ScZnGa$_5$ intermetallic (P4/mmm), neutral $\mathrm{v_{Zn}}$ center, 28 atoms/cell by PBEsol -> density of states within about 0.4 eV of the Fermi level 0.360 states/eV per atom
Ca$_2$GaSi (calcium gallium silicide) (Amm2), (010) face, slab thickness = 6.6 Å by r2SCAN -> calculated band gap 0.00 eV